Q: What does rev-vdW-DF2 give for H transfer from adsorbed CH3OH to adsorbed acac, giving Hacac* + CH3O*, on Ru(10-15) (Hacac: acetylacetone (enol), acac: acetylacetonate) (remark: not checked against measurements)?
A: The reaction energy with each species adsorbed separately is -0.21 eV.

Task: estimate the RPBE//rev-vdW-DF2 result for the reaction Mo((CH3)3CN)Cl* → MoCl* + (CH3)3CN* on Mo(110) (remark: this method puts whole depositions too far uphill).
Answer: reaction energy with each species adsorbed separately -0.28 eV